Simulation summary

1. monoclinic CoFeSe4 (cobalt iron selenide) (space group #14): r2SCAN largest atomic moment 1.18 μB, magnetisation 0.12 T, size of the spin polarisation at Fermi level 96 %, lead of parallel spins over the best other order 23 meV per magnetic atom
2. orthorhombic La-Hg compound LaHg (space group #63): r2SCAN largest atomic moment 0.15 μB, magnetisation 0.07 T, size of the spin polarisation at Fermi level 22 %, lead of parallel spins over the best other order 9 meV per magnetic atom
3. K2Cu2TiS4 (space group P42/nnm): PBE energy of formation -1.1 eV per atom
4. tetragonal Ti3SnH2 (titanium tin hydride) (space group #131): r2SCAN density 5.79 g/cm³, energy above competing phases 5 meV/atom, cohesive energy 4.14 eV/atom, states at Fermi level 0.66 per eV per atom